First-principles data

A nanosheet of MoSeTe [R3m] (layer count 1) was studied in optB88-vdW (remark: doubtful: it includes the strain energy of another functional's geometry), where its formation energy from the elements equals -0.3 eV per atom.
Within PBE+D3(BJ), a sheet of Hg2AsI [R3m] (3 layers) is found to have an average nearest-neighbour interatomic distance of 2.692 Å, a geometric thickness (center to center of the outermost atoms) of 19.46 Å and an average layer-to-layer distance of 7.646 Å.
A (100) slab of ordered Ge0.5Si0.5O2 [P-421m] (8.5 Å slab) was studied in LDA, where its average nearest-neighbour interatomic distance equals 1.760 Å, its film thickness (nucleus to nucleus) equals 8.310 Å and its minimum atomic pair distance r_min equals 1.696 Å.
LaBiO2I2 [P4mm] was studied in PBE+D3(BJ), where its bulk modulus B equals 33 GPa.